## Sm10CrZn3 [No. 194]
DFT (PBE) results
formation enthalpy: -0.03 eV atom⁻¹

## CuCl2 [Fm-3m]
PBE+D3(BJ) results
formation enthalpy: -0.12 eV atom⁻¹
measured: CuCl2 (C2/m): formation enthalpy = -220 kJ/mol (298 K)

## SrPd2Ge2 [I4/mmm]
rSCAN results
remark: doubtful: it includes the strain energy of another functional's geometry
formation enthalpy: -0.72 eV atom⁻¹

## AuAlCl4 [No. 166]
PBE+D3 results
formation enthalpy: -0.56 eV atom⁻¹

## LuPtCd2 [No. 123]
DFT (PBEsol) results
formation enthalpy: -0.48 eV atom⁻¹

## Co3Pd [No. 164]
DFT (PBEsol) results
formation enthalpy: 0.09 eV atom⁻¹

## CoSi [No. 216]
DFT (PBEsol) results
formation enthalpy: 0.38 eV atom⁻¹
measured: CoSi (FeSi type, P213): formation enthalpy = -24 kcal/mol, or -0.52 eV/atom

## CaPbHfTiO6 [No. 113]
revPBE results
remark: doubtful: it includes the strain energy of another functional's geometry
formation enthalpy: -2.61 eV atom⁻¹